compound, symmetry, expt., theory, result
AlK₂NaP₂, Ibam, "AlK2NaP2 (phase not stated): density 2.1 g/cm³ (orthorhombic, X-ray density)", r²SCAN, density 2.09 g/cm³; energy above competing phases -62 meV/atom; cohesive energy 2.90 eV/atom
ThO2, P-62m, "ThO2 (cubic, Fm-3m): density 10010 kg/m³, cohesive energy 7.95 eV per atom (atomization enthalpy at 298 K, thermochemical cycle)", r2SCAN+rVV10, density 10.92 g/cm³; cohesive energy 8.13 eV/atom
CsCu₂I₃, Cmcm, density 5.01 g/cm³ (single crystal), r²SCAN, density 4.96 g/cm³; energy above competing phases 7 meV/atom; cohesive energy 2.78 eV/atom
K2GeAs2, Ibam, -, r2SCAN+rVV10, density 3.31 g/cm³; cohesive energy 2.92 eV/atom
K3Fe2O3(PO4), Cm, -, GGA-PBE, density 2.75 g/cm³; energy above competing phases 48 meV/atom; cohesive energy 4.69 eV/atom
I₇NaO₁₈, P3, -, r2SCAN+rVV10, density 5.15 g/cm³; cohesive energy 2.80 eV/atom
As₂IrRuTh, P4/nmm, -, r²SCAN, density 12.28 g/cm³; energy above competing phases -25 meV/atom; cohesive energy 5.91 eV/atom; states at Fermi level 0.49 per eV per atom
LaI3, P-62m, LaI3 (Cmcm): density 5.63 g/cm³, GGA-PBEsol, density 3.68 g/cm³